Computed values

- CaNaAt3 [R3c, no. 161]: r2SCAN G-modulus 7 GPa, modulus of elasticity 18 GPa
- SnAu2 [P-3m1, no. 164]: r²SCAN+rVV10 G-modulus 15 GPa, modulus of elasticity 44 GPa
- ZrYN2 [R-3m, no. 166]: LDA G-modulus 165 GPa, modulus of elasticity 401 GPa
- HgLiPS4 [I-4, no. 82]: r²SCAN+rVV10 G-modulus 17 GPa, modulus of elasticity 44 GPa
- HgPdAs [I4/mmm, no. 139]: PBEsol G-modulus 22 GPa, modulus of elasticity 62 GPa
- ordered In0.5Ga0.5Se [R3m, no. 160]: r²SCAN+rVV10 G-modulus 18 GPa, modulus of elasticity 45 GPa
- BiZrTe3 [R3m]: r²SCAN+D3 G-modulus 20 GPa, modulus of elasticity 50 GPa
- Sn2MgSb3 [Immm, no. 71]: r2SCAN G-modulus 17 GPa, modulus of elasticity 47 GPa